| Compound | Space group | Case | Method | Remark | A_iso(⁵¹V) [MHz] | Dipolar ⁵¹V hyperfine coupling T (A∥ = a_iso + 2T) [MHz] |
|---|---|---|---|---|---|---|
| monoclinic HfO2 | P21/c | vanadium (V, which isn't a vacancy) on Hf's site, charge -2, spin 3/2, about C1 symmetry, nucleus: V with 6 O at 2.04 to 2.29 Å, part of the defect and with the most spin | PBEsol on HSE06 geometries | transition-metal guests' couplings missed their lab check; the orbital term is left out, and may be large | -120 | 5.48 |